Computed values

Ba3MoOSe4 (Cm) was studied in r2SCAN, where its energy of formation equals -1.66 eV/atom.
NaSrP (Pnma, No. 62) was studied in r2SCAN, where its energy of formation equals -0.98 eV/atom.
Within r2SCAN, TaNb₄Fe₄P₄ (I4/m, No. 87) is found to have an energy of formation of -0.75 eV/atom.
Mo₂GaB₂ (Cmmm, No. 65) was studied in r2SCAN, where its energy of formation equals -0.31 eV/atom.
brizziite (sodium antimonate) was studied in r2SCAN, where its energy of formation equals -1.79 eV/atom.
Within r2SCAN+rVV10, niobium monofluoride (NbF) (C2/m, No. 12) is found to have an energy of formation of -2.04 eV/atom.
AuSnF₃ (P3, No. 143) was studied in r2SCAN+rVV10, where its energy of formation equals -1.95 eV/atom.
perovskite gadolinium scandate was studied in r2SCAN, where its energy of formation equals -3.80 eV/atom.
Within r2SCAN, Cu4O (Pma2) is found to have an energy of formation of -0.25 eV/atom.
Ca7B2 (P63/m) was studied in r2SCAN, where its energy of formation equals -0.03 eV/atom.
Ti2V3P5 (Cmcm) was studied in r2SCAN+rVV10, where its energy of formation equals -1.07 eV/atom.
Within r2SCAN+U, Li₃MgNiCrMo₂O₈ (C222, No. 21) is found to have an energy of formation of -2.13 eV/atom.
Cu₅C₂S (I4/mmm, No. 139) was studied in r2SCAN, where its energy of formation equals 0.36 eV/atom.
CuSiO (C222, No. 21) was studied in r2SCAN, where its energy of formation equals -1.44 eV/atom.
Within r2SCAN+rVV10, In₂BiSb (P2/m, No. 10) is found to have an energy of formation of -0.04 eV/atom.
Mn₆AlVO₁₆ (Fmmm, No. 69) was studied in r2SCAN+U, where its energy of formation equals -2.05 eV/atom.
In₂HfGeTe₆ (P3, No. 143) was studied in r2SCAN, where its energy of formation equals -0.52 eV/atom.
GdFe3Be2 (P6/mmm) was studied in r2SCAN, where its energy of formation equals -0.03 eV/atom.
Within r2SCAN+rVV10, MgNiGe₃As₄ (P1, No. 1) (no spin) is found to have an energy of formation of -0.07 eV/atom.
Within r2SCAN, Hf₄CrGa₃N (P3̄1m, No. 162) is found to have an energy of formation of -0.83 eV/atom.
cobalt tetrafluoride (CoF₄) (R3̄m, No. 166) was studied in r2SCAN+U, where its energy of formation equals -1.67 eV/atom.
Mn₂Si (P4/nmm, No. 129) was studied in r2SCAN, where its energy of formation equals -0.27 eV/atom.
Within r2SCAN, Sr2MgIn2N4 (C2/m) is found to have an energy of formation of -0.58 eV/atom.
Ni₂IrO₅ (P1̄, No. 2) was studied in r2SCAN+U, where its energy of formation equals -1.02 eV/atom.
Within r2SCAN, YIn3N4 (P-3m1) is found to have an energy of formation of -0.50 eV/atom.
ThAu₂P₂ (P3̄m1, No. 164) was studied in r2SCAN, where its energy of formation equals -0.75 eV/atom.
Within r2SCAN+rVV10, MgAlPO (I4̄m2, No. 119) is found to have an energy of formation of -1.66 eV/atom.
Within r2SCAN+rVV10, Y₂Sc₂ZrP₃ (P4/nmm, No. 129) is found to have an energy of formation of -1.29 eV/atom.
Bi₂SnS₅ (Pnma, No. 62) was studied in r2SCAN+rVV10, where its energy of formation equals -0.44 eV/atom.
Within HSE06, Ca₂Tc₃O₈ (C2/m, No. 12) is found to have an energy of formation of -2.12 eV/atom.
GaAlO₃ (Pna2₁, No. 33) was studied in r2SCAN, where its energy of formation equals -2.67 eV/atom.
Ni2WO5 (P-1) was studied in r2SCAN+U, where its energy of formation equals -1.72 eV/atom.